DFT results

At the PBE level, L12 AuPd3 (-2% isotropic strain within the (110) plane) shows a lowest optical phonon frequency at Γ (imaginary shown as negative) of 116.0 cm⁻¹.

At the SevenNet-l3i5 (machine-learned potential) level, CaO6Ti2Zr (space group Fm-3m, no. 225) shows a lowest optical phonon frequency at Γ (imaginary shown as negative) of -315.9 cm⁻¹.

According to PBEsol, Cd3Se2Te (space group Cmc21) has a lowest optical phonon frequency at Γ (imaginary shown as negative) of 30.73 cm⁻¹.

According to PBEsol, GaO3Sc (space group R32, no. 155) (constrained to the GaAlO3 lattice) has a lowest optical phonon frequency at Γ (imaginary shown as negative) of 195.4 cm⁻¹, a mean clamped-ion dielectric constant of 4.449, an orientationally averaged refractive index in the long-wavelength limit of 2.109 and a birefringence (ne − no) of -0.074.